LaYCo2 [Amm2]; PET-OMat-S (machine-learned potential); ΔH<sub>f</sub> -0.11 eV per atom
demicheleite-(Cl) (BiSCl); vdW-DF-C09; computed band-gap energy 1.61 eV [lab value: band gap 1.89 eV (SbSI type)]
IrPt intermetallic [P4/nmm], neutral iridium vacancy (VIr), 32-atom supercell, Pt-rich conditions; MS-PBEl (remark: doubtful: it includes the strain energy of another functional's geometry); E<sub>form</sub> 1.48 eV
WRu2Si, (110) film, about 8 Å thick (on the ordered crystal's own axes), with Ni for the outermost Ru; optPBE-vdW (remark: doubtful); density of electronic states g(E) within roughly 0.2 eV on either side of the Fermi level 0.604 states/eV per atom
InSbSe<sub>2</sub> [R-3m], (11-20) surface plane, t<sub>film</sub> = 6.2 Å; DFT-HSE06; work function Φ 3.91 eV
Nb<sub>2</sub>CrRuN<sub>2</sub> (niobium chromium ruthenium nitride) [P4mm], neutral nitrogen vacancy (VN) (next to 1 Cr and 5 Nb), supercell size: 24 atoms, reference: pure elements; DFT-HSE06 (remark: doubtful: it includes the strain energy of another functional's geometry); E<sub>form</sub> 0.19 eV
Hf2ZrTiN2 [Amm2]; DFT-r2SCAN; ΔH<sub>f</sub> -1.36 eV per atom
HfMo<sub>2</sub>O<sub>8</sub> (hafnium molybdenum oxide) [P-3m1], 2D slab, 2L; DFT (LDA); electron affinity 5.75 eV
ZrZn<sub>3</sub> intermetallic [P6<sub>3</sub>/mmc], (0001) surface plane, t<sub>film</sub> = 8.6 Å; DFT (LDA); work function Φ 4.11 eV
MnRuSe<sub>2</sub> (manganese ruthenium selenide) [P-4m2], 2D slab, 3L; r2SCAN+D3(BJ) (remark: doubtful); density of electronic states g(E) within roughly 0.2 eV on either side of the Fermi level 0.445 states/eV per atom; spin polarization around the Fermi energy 18.68 %; max. atomic spin moment m<sub>s</sub> 3.399 μB
Ca<sub>3</sub>MgN (calcium magnesium nitride) [Pm-3m], iron replacing magnesium (FeMg), substitution level 1/8; MACE-MPA-0 (machine-learned potential); substitution energy E<sub>sub</sub> 1.94 eV
YPt<sub>2</sub>Cu<sub>2</sub> intermetallic [I4/mmm], (1 0 0) surface plane, t<sub>film</sub> = 3.7 Å; vdW-DF-C09 (remark: doubtful); density of electronic states g(E) within roughly 0.2 eV on either side of the Fermi level 0.507 states/eV per atom